Computed values

low-density non-crystalline InGaZnO4 (mass density 5.24 g/cm³), O atom (bonded to 1 In, 1 Ga and 1 Zn at 1.81 to 2.06 Å), defect-free, quenched sample 6; LAK on r²SCAN geometries (remark: such values missed their lab check; a learned potential made the glass); quadrupole coupling C_Q of ¹⁷O: 4.10 MHz